wurtzite indium nitride in P63mc, No. 186, Nb(In) center | DFT (r2SCAN) | Q_Bader(Nb), q = +2 2.38 e